First-principles data

rev-vdW-DF2 run on H₂O₂(ads) on Rh(111) (remark: some starts fell apart, so it may be short-lived) finished: shortest bond from adsorbate O to surface Rh = 2.20 Å, longest O-H bond length within the adsorbate = 1.00 Å, O-O bond length within the adsorbate = 1.49 Å
one-shot HSE06 on r²SCAN+rVV10 orbitals and geometries run on free-standing wz-AlN(0001) (bulk space group P6_3mc, thickness of 2 cation layers), (2×2) cell, F⁻(ads) on the + face, H⁺(ads) on the − face, 3 of each per 33 Å² (remark: not checked against measurements) finished: surface energy (mean of both faces, relative to the crystal and free HF at 0 K) = -0.08 J/m², energy relative to the bulk wurtzite (P63mc) phase and free HF at 0 K = -43.4 meV per cation
r2SCAN run on amorphous In-Ga-Zn oxide (In:Ga:Zn = 2:1:2), O atom (bonded to 3 In and 1 Ga; 2.63 Å from the defect) at an O vacancy holding two H (charge +2; as one H on metal and a hydroxyl; the missing O was bonded to 2 In and 2 Zn; nearest metals In at 2.2 Å, In at 2.6 Å, Zn at 2.7 Å, Zn at 3.0 Å and In at 3.8 Å) (remark: such values missed their lab check; a learned potential made the glass; the structure isn't a minimum in HSE06) finished: quadrupole coupling C_Q of ¹⁷O = 2.86 MHz, field-gradient asymmetry η = 0.69
transition-state theory on HSE06-D3(BJ)//r²SCAN+rVV10 run on clean Si(001)-2×1 with one Ge atom just underneath the site, reaction Si2H6(g) → Si2H5* + H* (dissociative adsorption) at the two atoms of one dimer (bare Si and bare Si), 2.36 nm² simulation cell (remark: r2SCAN+rVV10 missed its lab check on barriers) finished: log10 of the rate constant of crossing the barrier in s⁻¹ (from the adsorbed state, 1000 °C) = 10.7
PBEsol run on perovskite SrTiO3 with 4 La for Sr and 4 Sc for Ti in 8 formula units, one quasi-random cell, stress-free, space group P1, pseudocubic axes a ≤ b ≤ c (remark: the same calculation in PBEsol on the r2SCAN+rVV10 structure missed its lab check) finished: optical permittivity along a = 5.36, optical permittivity along b = 5.37, optical permittivity along c = 5.44
RPBE ΔSCF on r²SCAN+rVV10 geometries run on gaseous trimethoxoaluminium (Al(OMe)3), C atom (bonded to 3 H and O; one of 3 alike), molecule in isolation (remark: its lab check passed, but lacked some of these elements) finished: core-level C 1s binding energy (from the vacuum level, calibrated to one measured line) = 292.09 eV, core-level C 1s binding-energy shift (relative to C bonded to 4 H in gaseous CH4) = 1.25 eV
scalar-relativistic r²SCAN run on single gas-phase pair of neutral Ga and In atoms, lowest-lying state found, measured from the free-atom dissociation limit (remark: not checked against measurements) finished: interaction energy (0.3 Å apart) = 9354.2 eV, interaction energy (0.35 Å apart) = 6266.6 eV, interaction energy (0.4 Å apart) = 4401.3 eV, interaction energy (0.45 Å apart) = 3147.0 eV, interaction energy (0.5 Å apart) = 2237.1 eV, interaction energy (0.6 Å apart) = 1205.3 eV
r2SCAN run on MnP-type NiSi (space group Pnma) (remark: not checked against measurements) finished: product ρλ of resistivity and mean free path (constant mean free path, along a) = 10.6 ×10⁻¹⁶ Ω m², product ρλ of resistivity and mean free path (constant mean free path, along b) = 13.1 ×10⁻¹⁶ Ω m², product ρλ of resistivity and mean free path (constant mean free path, along c) = 14.6 ×10⁻¹⁶ Ω m², product ρλ of resistivity and mean free path (constant mean free path, averaged over directions) = 12.6 ×10⁻¹⁶ Ω m²
transition-state theory on optB88-vdW//r²SCAN+rVV10 run on non-crystalline Si₃N₄ with 4.3 surface NH₂ and 4.3 surface NH per square nanometer, (2,4-dimethylpentadienyl)(ethylcyclopentadienyl)ruthenium adsorbed on a full inhibitor layer of butanal (bound by butanal → C4H8O*; 0.9 per nm²), 1.16 nm² periodic slab model (remark: not checked against measurements; crowded by its periodic images; one patch of a glass that a learned potential made; the slab has a lower form; with estimated vibrations) finished: Arrhenius activation energy of molecular desorption (250 °C) = 1.17 eV, log10 of the rate constant of molecular desorption in s⁻¹ (150 °C) = 4.9, log10 of the rate constant of molecular desorption in s⁻¹ (250 °C) = 7.6, log10 of the rate constant of molecular desorption in s⁻¹ (350 °C) = 9.4
HISS run on 4H-SiC, Si-site Cr, at the k site of Si, total magnetic moment 3 μ_B for q = -1 and 4 μ_B for q = -2 finished: mass-weighted displacement ΔQ between the charge states (-1/-2) = 0.70 amu^½ Å, largest displacement of an atom between the charge states (-1/-2) = 0.10 Å
DD-r²SCAN + one-dimensional multiphonon theory with HSE06 coupling run on wurtzite GaN (space group P63mc), As on Ga's site, net spin 0 μB at charge +2 and 1 μB at charge +1 (remark: one charge is never the lowest (negative U); from an extrapolated curve; near or past the s-wave limit, so it only shows fast capture; such values missed their lab check badly, and real capture can be far faster) finished: direct multiphonon capture cross-section at 300 K (electron capture at charge +2) = 5.1e-13 cm²
r2SCAN run on amorphous In-Ga-Zn-O (In:Ga:Zn = 10:1:1), Ga atom (bonded to 4 O at 1.79 to 1.86 Å), defect-free quenched configuration #1 (remark: such values missed their lab check; a learned potential made the glass) finished: quadrupole coupling C_Q of ⁷¹Ga = -18.5 MHz, field-gradient asymmetry η = 0.52
r²SCAN+rVV10 with HSE06 band edges run on GeAsSe (space group Pnna, #52), Al interstitial, best-case growth conditions for incorporation, μ_Al = -1.73 eV with the elemental standard state as zero (remark: a lower state may be missing; not checked against measurements) finished: formation energy with Fermi level at valence band top (charge +2) = 1.22 eV, formation energy with Fermi level at valence band top (charge +1) = 2.05 eV, formation energy with Fermi level at valence band top (charge 0) = 3.56 eV, formation energy with Fermi level at valence band top (charge -1) = 5.05 eV, formation energy with Fermi level at valence band top (charge -2) = 7.51 eV, formation energy with Fermi level in mid gap = 3.18 eV
r2SCAN run on Si(100)-(2×1), with one NH2 and one H on each dimer, and every NH2 on the same side of the row, recoil ejection of NH2 from the surface, outward momentum normal to the surface imparted to the entire NH₂ moiety, attached via 1 N–Si bond with its N lying 0.61 Å beneath the topmost atom, 1.18 nm² simulation cell, 0 K finished: length of its N-Si bond to the surface (before the kick) = 1.74 Å, mean N-H bond length within the group (before the kick) = 1.02 Å, total Bader charge of the group (before the kick) = -0.75 e, Bader charge of the kicked N (before the kick) = -1.61 e
r2SCAN run on P at the Ir(111)/bcc Ta(110) coincidence interface, substituting on the most open Ir site, one solute atom per 0.77 nm², matched at 6:5 surface cells, rotated by 19.5°, Ta strained by 0.8% and -1.3% (remark: not checked against measurements; an idealized interface, with no sites tried inside the Ta) finished: segregation energy from a substitutional site in bulk Ir (negative if bound) = -0.99 eV
r²SCAN on HSE06 geometries run on tetragonal TiSrO₃ (space group I4/mcm, #140), titanium–oxygen divacancy, charge -1, spin 1/2, on the O site with 4 Sr and 2 Ti at a mean 2.49 Å, about C1 symmetry, nucleus: Ti with 6 O at 1.85 to 2.08 Å, 3.94 Å from the atom with the most spin (remark: this charge is never the stable one; some of the distortion may be the host's own; in a test radical the isotropic part was over 25% off the all-electron value) finished: isotropic ⁴⁷Ti hyperfine coupling a = 1.45 MHz, axial ⁴⁷Ti hyperfine coupling b (A∥ = a + 2b) = -0.12 MHz
one-shot HSE06 on r²SCAN+rVV10 orbitals and geometries run on free-standing (100) film of 3 cation layers cut from body-centred tetragonal (P42/mnm) ZnO, indices defined for lattice constants 5.5, 5.5, 3.3 Å, nothing adsorbed (remark: not checked against measurements; the k-mesh can miss a band edge) finished: ionisation energy (mean of both faces) = 6.84 eV, electron affinity (mean of both faces) = 3.94 eV, computed band gap (counting any surface states) = 2.90 eV
harmonic transition-state theory on r²SCAN+rVV10//rev-vdW-DF2 run on formation of MoCl₄* and OH* from Mo(OH)Cl₄* on (101̄1)-oriented hexagonal MoSi₂ with a terminating Si layer (remark: the same calculation in rev-vdW-DF2 missed its lab check on barriers; the surface itself rearranges) finished: log10 of the forward rate constant in s⁻¹ (200 °C) = 5.9, log10 of the forward rate constant in s⁻¹ (300 °C) = 7.3, log10 of the forward rate constant in s⁻¹ (400 °C) = 8.3, log10 of the backward rate constant in s⁻¹ (300 °C, per site at unit coverages) = 6.6
r²SCAN ΔSCF run on low-density amorphous InGaZnO₄ (5.53 g/cm³), nearest metal to an H on metal at interstitial H (charge -1) (remark: not checked against measurements; a learned potential made the glass; without the cell's charged background, about 0.2 eV higher per unit of positive charge; most sites include a lasting rearrangement of the glass; most sites probably have a lower form) finished: core-level Ga 2p binding-energy shift (relative to its element's mean in the defect-free film, mean over 7 sites where that is Ga) = -0.19 eV, core-level Ga 2p binding-energy shift (relative to its element's mean in the defect-free film, lowest of 7 sites where that is Ga) = -0.43 eV, core-level Ga 2p binding-energy shift (relative to its element's mean in the defect-free film, highest of 7 sites where that is Ga) = 0.19 eV, core-level Ga 2p binding-energy shift (relative to its element's mean in the defect-free film, mean over the 3 sites where it's bonded to 3 O and 1 H) = -0.14 eV, core-level Ga 2p binding-energy shift (relative to its element's mean in the defect-free film, mean over the 4 sites where it's bonded to 4 O and 1 H) = -0.22 eV
r2SCAN run on amorphous In-Ga-Zn-O (In:Ga:Zn = 5:1:6), O atom (bonded to 4 Zn at 1.90 to 2.02 Å), defect-free quenched configuration #2 (remark: such values missed their lab check; a learned potential made the glass) finished: quadrupole coupling C_Q of ¹⁷O = -1.72 MHz, field-gradient asymmetry η = 0.53
rev-vdW-DF2 run on Pt(MeCp)Me3 adsorbed on TiN(111), with a full layer of O in the places of the next N, intact molecule, surface coverage 1.08 nm^-2 (remark: an idealized termination; a bond of the surface opens) finished: shortest bond from adsorbate Pt to surface Ti = 2.79 Å
r²SCAN + Boltzmann transport with a constant relaxation time run on Rb3Cu8Se6 (space group C2/m), r2SCAN structure, axes b < c < a (remark: this method missed its lab check on Hall coefficients for a constant mean free path; so anisotropic that a polycrystal's value can lie far from the mean) finished: ordinary weak-field Hall coefficient at 295 K (negative if electron-like) (averaged over directions) = 2.31 ×10⁻¹⁰ m³/C
PBEsol run on polar orthorhombic (Pca21) HfO2 with Sr on 3.12% of the cation sites and compensating vacancies on 1.56% of the O sites, (111) film at +2% biaxial strain, one quasi-random Hf31SrO63 cell, uniform polarization reversal with oxygen crossing the cation planes, through Pbcm (remark: the same calculation in r2SCAN+rVV10 missed its lab check; real films switch at far lower fields) finished: intrinsic coercive field from the path's steepest slope (forward) = 20.0 MV/cm, intrinsic coercive field from the path's steepest slope (backward) = 17.9 MV/cm
ωB97X-D3(BJ) run on reactant complex of the gas-phase ligand exchange MoH2Cp2 + Al(C2H5)3 → MoH(C2H5)Cp2 + AlH(C2H5)2, spin singlet finished: Al-H distance (bond that the reaction forms) = 1.99 Å, Al-H Mayer bond order (bond that the reaction forms) = 0.17